Simulation summary

We ran a mean-field microkinetic model on optB88-vdW//rev-vdW-DF2 (worse than guessing on published processes) on thermal ALD of RuAl on Al-terminated RuAl(100) from Ru(tmm)(CO)3, then AlH(CH3)2 (doses: 10 Pa for 2 s then 100 Pa for 10 s, with 5 s purges, tmm: trimethylenemethane) (remark: this model missed its lab check; growth from the precursor alone may be false; the model has no sink for the precursor's carbon, so any that stays limits growth; no growth of RuAl, with solid C favoured; that may be false, as this functional puts deposition too far uphill) and found that its net growth per cycle of aluminum at a deposition temperature of 100 °C is 0.00 atoms/nm² and its net growth per cycle of ruthenium at a deposition temperature of 100 °C is 0.00 atoms/nm².